DFT results

Formula  Space group  Theory  Result
K2Pb2Ge2O7  P-3  a calculation of effective masses (r2SCAN on HSE06's structure, without spin-orbit coupling)  minimum eigenvalue of the hole effective-mass tensor 1.77 m_0; mh* along the heaviest direction 7.84 m_0; vertical energy spacing from the valence band edge to the next band below 0.57 eV; minimum CB to CB+1 separation ΔE_min around the CBM 1.61 eV; minimum VB1–VB2 splitting over states near the VBM 0.32 eV
Bi₃O₂S₂Cl  I4mm  r2SCAN+D4  minimum eigenvalue of the hole effective-mass tensor 0.10 m_0; vertical energy spacing from the valence band edge to the next band below 0.72 eV
Mo₃W₂Se₂S₈  P3m1  r2SCAN+D4  minimum eigenvalue of the hole effective-mass tensor 0.59 m_0; mh* along the heaviest direction 4.50 m_0; vertical energy spacing from the valence band edge to the next band below 0.16 eV; hole effective mass averaged in the layer plane 0.59 m_0
α-SnO  -  a calculation of effective masses (r2SCAN on HSE06's structure, without spin-orbit coupling)  minimum eigenvalue of the hole effective-mass tensor 0.52 m_0; mh* along the heaviest direction 2.40 m_0; minimum CB to CB+1 separation ΔE_min around the CBM 0.00 eV; magnitude of the exchange splitting of the conduction band edge 0.00 eV; absolute VBM offset between spin channels 0.00 eV; average effective mass of the heavier carrier (r2SCAN) 1.09 m_0